According to HSE06 on r²SCAN geometries, a Ga atom (bonded to 4 O; 3.75 Å from the defect) at interstitial H (charge -1; as a hydroxyl; nearest metals Ga at 2.4 Å, Zn at 2.5 Å, Ga at 2.8 Å, In at 2.8 Å and Zn at 3.0 Å) in a-In–Ga–Zn–O with cation ratio In:Ga:Zn = 1:4:1 (remark: such values missed their lab check; a learned potential made the glass; metals trap two of the electrons, and in HSE06 such forms are almost never as stable as charge +1) has a C_Q(⁷¹Ga) of 28.6 MHz.
At the LAK on r²SCAN geometries level, a Ga atom (bonded to 4 O at 1.81 to 1.98 Å) in non-crystalline In-Ga oxide of metal composition In:Ga = 1:5 (defect-free, quenched sample 3) (remark: such values missed their lab check; a learned potential made the glass) shows a C_Q(⁷¹Ga) of -24.7 MHz.
At the HSE06 on r²SCAN geometries level, a Ga atom (bonded to 5 O; 3.47 Å from the defect) at interstitial H (charge -1; as H on metal; nearest metals In at 1.8 Å, In at 1.9 Å, Ga at 2.6 Å, Ga at 3.0 Å and Ga at 3.1 Å) in non-crystalline In-Ga oxide of metal composition In:Ga = 1:2 (remark: such values missed their lab check; a learned potential made the glass; usually not the lowest form at this charge; includes a lasting rearrangement of the glass) shows a C_Q(⁷¹Ga) of 11.7 MHz.
According to r²SCAN, a Ga atom (bonded to 4 O; to 5 O without the defect; 2.53 Å from the defect) at an O vacancy holding two H (charge +2; as one H on metal and a hydroxyl; the missing O was bonded to 3 Ga; nearest metals Ga at 1.6 Å, Ga at 2.6 Å, Ga at 3.0 Å, Ga at 3.3 Å and Ga at 3.3 Å) in non-crystalline Ga-Zn oxide of metal composition Ga:Zn = 5:1 (remark: such values missed their lab check; a learned potential made the glass) has a C_Q(⁷¹Ga) of 16.3 MHz and a quadrupolar asymmetry of 0.28.